DFT results

Formula, Symmetry, System, Method, Remark, E_vac − EF [eV]
cubic Hf3Si(111) surface, Pm-3m, 7.3 Å thick film, DFT-PBEsol, -, 4.21
tetragonal Ag6Al(001) surface, I4/mmm, 13.5 Å thick film, DFT-HSE06, -, 4.12
CsAgBiCl6, C2, "(100) surface, 10.7 Å film", DFT-r2SCAN, "doubtful: the cells may differ in a second way, such as a distortion that only some of them made, so their differences needn't come from the stated change", 6.32
rhombohedral Pd3Zn2Al2(0001) surface, R-3m, 13.6 Å thick film, DFT-PBEsol, -, 4.31
monoclinic Ag2Al(010) surface, Cm, 8.7 Å thick film, HISS, -, 4.21
Pd3Ge4, R-3m, "(11-20) surface, 5.9 Å film", DFT-PBEsol, -, 4.67
tetragonal ordered Zr0.2Ti0.8(110) surface, I4/m, 13.9 Å thick film, DFT-r2SCAN, -, 3.40
orthorhombic Mg4La2PtPd(010) surface, Amm2, 8.5 Å thick film, HISS, -, 3.25
Ba2Zn, -, "(110)-oriented film, approximately 12 Å thick", DFT-PBEsol, -, 2.50
monoclinic Ag3Al(001) surface, C2/c, 9.4 Å thick film, mBEEF, -, 4.63
MoCo5, P-62m, "(10-10) surface, 15.1 Å film", DFT (LDA), -, 4.45
tetragonal TaIr8(110) surface, I4/mmm, 11.6 Å thick film, MS-PBEl, -, 5.23
tetragonal tungsten digermanide(101) surface, I4/mmm, 15.3 Å thick film, DFT-HSE06, -, 4.93
Hf2O, -, "(001)-oriented film, ~8 Å thick, outermost Hf replaced by Ti", DFT-HSE06, -, 3.29
tetragonal HfMn2P2(100) surface, I4/mmm, 7.6 Å thick film, TM, doubtful, 4.43
BaBi3, Pm-3m, "(311) surface, 4.6 Å film", r2SCAN+SOC, -, 2.74